{"formula": "pristine (10-10) face of AlN", "case": "ordered monolayer of the carboxylic acid C12H24O3 (R-COOH → RCOO* + H*, R = 11-hydroxyundecyl, H* on a surface anion), surface density 4.32 molecules per nm², 2 in each cell", "xc": "optB88-vdW on rev-vdW-DF2 geometries", "remark": "not checked against measurements", "reaction energy per molecule (from the uncoated surface and the gas, negative if favourable) [eV]": -5.51}
{"formula": "bare Cu(110)", "case": "ordered monolayer of the carboxylic acid C19H38O2 (R-COOH → RCOO* + ½ H2, R = octadecyl), 5.58 molecules per nm², 1 per cell", "xc": "optB88-vdW on rev-vdW-DF2 geometries", "remark": "not checked against measurements; a thicker slab binds a little more weakly", "reaction energy per molecule (from the uncoated surface and the gas, negative if favourable) [eV]": -3.27}